| Formula | Symmetry | Method | Remark | E_form [eV atom⁻¹] |
|---|---|---|---|---|
| HfS2Se2Sn | P2/m, no. 10 | DFT (LDA) | doubtful: it includes the strain energy of another functional's geometry | -0.88 |